First-principles data

At the non-SCC DFTB (tight binding) level, SiO2 (Fddd) (-0.5% uniaxial strain along [100]) shows a strain energy per atom of 0.123 meV per atom and a longitudinal stress in uniaxial tension (+) or compression (−) of -0.601 GPa.

According to PET-OMat-S (machine-learned potential), ZrAl2Sn (Pmm2) (+2% uniaxial strain along [100]) has a strain energy per atom of 3.432 meV per atom and a longitudinal stress in uniaxial tension (+) or compression (−) of 1.806 GPa.

According to GFN1-xTB (tight binding), Ga4PAs2Sb (Pm) (-1.5% biaxial strain in the (100) plane, other dimensions held) has a strain energy per atom of 5.172 meV per atom and a mean in-plane stress σ_∥ (positive = tensile) of -2.313 GPa.

According to MACE-MPA-0 (machine-learned potential), CuS (P4_2/mmc) (+3% uniaxial strain along [110]) has a strain energy per atom of 1.027 meV per atom and a longitudinal stress in uniaxial tension (+) or compression (−) of 0.625 GPa.

At the PBEsol level, MgCuO2 (P-6m2) (+2% biaxial strain in the (0001) plane, other dimensions held) (remark: doubtful) shows a strain energy per atom of 5.984 meV per atom and a mean in-plane stress σ_∥ (positive = tensile) of 5.328 GPa.

According to PET-OMAD-S (machine-learned potential), LaY2 (P-6m2) (-1.2% uniaxial strain along [11-20]) has a strain energy per atom of 0.411 meV per atom and a longitudinal stress in uniaxial tension (+) or compression (−) of -0.382 GPa.

According to PBEsol, Sn3N4 (P31c) (+1.2% uniaxial strain along [1-100]) has a strain energy per atom of 0.949 meV per atom and a longitudinal stress in uniaxial tension (+) or compression (−) of 1.467 GPa.

According to GFN1-xTB (tight binding), SnSi3C4 (P-43m) (+0.8% uniaxial strain along [111]) has a strain energy per atom of 0.820 meV per atom and a longitudinal stress in uniaxial tension (+) or compression (−) of 2.830 GPa.

According to PET-OMat-S (machine-learned potential), TiO2 (Pnma) (+1.5% shear strain between [100] and [001]) has a strain energy per atom of 0.278 meV per atom and a shear stress τ of 0.322 GPa.

At the revPBE+D3(BJ) level, kesterite-type Cu2ZnSnS4 (+4.5% uniaxial strain along [100]) shows a strain energy per atom of 6.485 meV per atom and a longitudinal stress in uniaxial tension (+) or compression (−) of 2.016 GPa.

According to PET-MAD-S 1.6+D3(BJ) (machine-learned potential), LuYAl2O6 (R32) (+2% biaxial strain in the (0001) plane, other dimensions held) has a strain energy per atom of 13.23 meV per atom and a mean in-plane stress σ_∥ (positive = tensile) of 10.34 GPa.

According to PET-MAD-S 1.6 (machine-learned potential), Sn2Ge3Te5 (Cm) (+1.6% biaxial strain in the (001) plane) has a strain energy per atom of 1.944 meV per atom and a mean in-plane stress σ_∥ (positive = tensile) of -0.090 GPa.

At the MACE-MPA-0 (machine-learned potential) level, MgZn5O6 (R3) (+2% biaxial strain in the (0001) plane) shows a strain energy per atom of 6.107 meV per atom and a mean in-plane stress σ_∥ (positive = tensile) of 3.832 GPa.

According to rigid-ion Morse (force field), cubic perovskite BaTiO3 (-4.5% biaxial strain in the (110) plane, other dimensions held) has a strain energy per atom of 73.80 meV per atom and a mean in-plane stress σ_∥ (positive = tensile) of -22.90 GPa.

According to PET-MAD-S 1.6 (machine-learned potential), PtNiSi2 (Pmn2_1) (-2% biaxial strain in the (001) plane) has a strain energy per atom of 8.173 meV per atom and a mean in-plane stress σ_∥ (positive = tensile) of -5.008 GPa.

According to rVV10, GeBiGa3Te7 (P3m1) (+0.75% biaxial strain in the (0001) plane) has a strain energy per atom of 0.623 meV per atom and a mean in-plane stress σ_∥ (positive = tensile) of 0.359 GPa.

According to MACE-MPA-0 (machine-learned potential), TiPt2CoSi4 (Pm) (-1.5% uniaxial strain along [010]) has a strain energy per atom of 0.788 meV per atom and a longitudinal stress in uniaxial tension (+) or compression (−) of -1.156 GPa.

At the PBE level, Pb4SnSe5 (I4/mmm) (+2.4% biaxial strain in the (001) plane, other dimensions held) shows a strain energy per atom of 12.68 meV per atom and a mean in-plane stress σ_∥ (positive = tensile) of 2.634 GPa.

According to MACE-MPA-0 (machine-learned potential), Tl2As2SnS6 (P-3) (+0.5% uniaxial strain along [0001]) has a strain energy per atom of 0.066 meV per atom and a longitudinal stress in uniaxial tension (+) or compression (−) of 0.153 GPa.

According to PET-MAD-S 1.6 (machine-learned potential), defect chalcopyrite HgGa2Se4 (+2% biaxial strain in the (001) plane, other dimensions held) has a strain energy per atom of 4.808 meV per atom and a mean in-plane stress σ_∥ (positive = tensile) of 1.401 GPa.

At the PBE level, ordered AlAs0.5Sb0.5 (R3m) (+4.5% shear strain between [1-100] and [0001]) shows a strain energy per atom of 4.817 meV per atom and a shear stress τ of 1.263 GPa.

According to MACE-MPA-0 (machine-learned potential), cubic Y2O3 (Ia-3) (+1.2% biaxial strain in the (001) plane) has a strain energy per atom of 2.904 meV per atom and a mean in-plane stress σ_∥ (positive = tensile) of 2.503 GPa.

At the r2SCAN level, Hf2ZrSnO8 (P1) (+1.6% uniaxial strain along [001]) shows a strain energy per atom of 1.998 meV per atom and a longitudinal stress in uniaxial tension (+) or compression (−) of 3.548 GPa.

At the PBE+D3(BJ) level, ordered W0.5Mo0.5S2 (P-6m2) (-1% biaxial strain in the (0001) plane) shows a strain energy per atom of 3.439 meV per atom and a mean in-plane stress σ_∥ (positive = tensile) of -3.045 GPa.

At the Stillinger-Weber (force field) level, ZnS (P6_3mc) (+1.6% biaxial strain in the (0001) plane) shows a strain energy per atom of 2.903 meV per atom and a mean in-plane stress σ_∥ (positive = tensile) of 1.432 GPa.

At the PET-OMAD-S (machine-learned potential) level, hexagonal La2O3 (-3% biaxial strain in the (0001) plane) (remark: doubtful: it relaxed to a cell whose proportions differ from the given one's by over 8%) shows a strain energy per atom of 10.92 meV per atom and a mean in-plane stress σ_∥ (positive = tensile) of -4.009 GPa.

According to PET-MAD-S 1.6 (machine-learned potential), Ni3AgIn6 (P3m1) (-3.6% biaxial strain in the (11-20) plane) has a strain energy per atom of 27.22 meV per atom and a mean in-plane stress σ_∥ (positive = tensile) of -7.053 GPa.

According to PET-OMAD-S+D3(BJ) (machine-learned potential), Ga3AlP3As (R3m) (+3% biaxial strain in the (0001) plane, other dimensions held) has a strain energy per atom of 20.88 meV per atom and a mean in-plane stress σ_∥ (positive = tensile) of 5.198 GPa.

According to PBEsol, hcp Al (+1.5% shear strain between [1-100] and [11-20]) has a strain energy per atom of 0.371 meV per atom and a shear stress τ of 0.344 GPa.

At the PBEsol level, Ba2CaWO6 (I4/m) (+2.4% biaxial strain in the (110) plane) shows a strain energy per atom of 12.13 meV per atom and a mean in-plane stress σ_∥ (positive = tensile) of 5.519 GPa.

At the CHGNet 0.3.0 (machine-learned potential) level, ordered Ga0.5Al1.5O3 (R-3) (+1.5% uniaxial strain along [0001]) shows a strain energy per atom of 1.459 meV per atom and a longitudinal stress in uniaxial tension (+) or compression (−) of 3.435 GPa.

According to PET-OMAD-S+D3(BJ) (machine-learned potential), KNaPt4Se3S3 (Cm) (-1.6% biaxial strain in the (001) plane) has a strain energy per atom of 3.059 meV per atom and a mean in-plane stress σ_∥ (positive = tensile) of -1.468 GPa.